First-principles data

According to r2SCAN+D3(BJ), WV2Se4Te2 (space group P3m1) (no spin) (remark: doubtful: it includes the strain energy of another functional's geometry) has a total energy referenced to the ferromagnetically initialised calculation of 203.8 meV per V atom.
At the r2SCAN level, rhombohedral In3O6V (space group R3) (AFM, alternating (10-10) planes) (remark: doubtful: it includes the strain energy of another functional's geometry) shows a total energy referenced to the ferromagnetically initialised calculation of -1.90 meV per V atom.
According to rMS-RPBEl, orthorhombic Ca2O4V (space group Pbam) (treated as non-magnetic) (remark: doubtful: it includes the strain energy of another functional's geometry) has a total energy referenced to the ferromagnetically initialised calculation of 621.1 meV per V atom.
At the LDA level, monoclinic F4V (space group P2_1/c) (AFM, alternating (001) planes) (remark: doubtful: it includes the strain energy of another functional's geometry) shows a total energy referenced to the ferromagnetically initialised calculation of -6.31 meV per V atom.
According to r2SCAN-L, trigonal Pt2S2Se4V (space group P3m1) (treated as non-magnetic) (remark: doubtful: it includes the strain energy of another functional's geometry) has a total energy referenced to the ferromagnetically initialised calculation of 232.2 meV per V atom.
According to r2SCAN, rhombohedral MgO6V2Zr (space group R3) (treated as non-magnetic) has a total energy referenced to the ferromagnetically initialised calculation of 844.7 meV per V atom.
At the r2SCAN level, rhombohedral O4V2Zn (space group R3m) (AFM, alternating (11-20) planes) (remark: doubtful: it includes the strain energy of another functional's geometry) shows a total energy referenced to the ferromagnetically initialised calculation of 361.3 meV per V atom.
At the optB86b-vdW+U level, stibivanite (O5Sb2V) (space group C2/c) (treated as non-magnetic) (remark: doubtful: it includes the strain energy of another functional's geometry) shows a total energy referenced to the ferromagnetically initialised calculation of 938.8 meV per V atom.
At the BEEF-vdW level, monoclinic HfS6VZr (space group Cm) (treated as non-magnetic) (remark: doubtful: it includes the strain energy of another functional's geometry) shows a total energy referenced to the ferromagnetically initialised calculation of 139.8 meV per V atom.
At the LDA level, orthorhombic Br2OV (space group Immm) (AFM, alternating (001) planes) (remark: doubtful: it includes the strain energy of another functional's geometry) shows a total energy referenced to the ferromagnetically initialised calculation of 4.22 meV per V atom.
At the vdW-DF-C09 level, trigonal Se2V (space group P-3m1) (AFM, alternating (10-10) planes) (remark: doubtful: it includes the strain energy of another functional's geometry) shows a total energy referenced to the ferromagnetically initialised calculation of 9.25 meV per V atom.
At the optB88-vdW level, PbVO3 (space group P21/m) (spins alternating (010) planes) (remark: doubtful: it includes the strain energy of another functional's geometry) shows a total energy referenced to the ferromagnetically initialised calculation of 17.92 meV per V atom.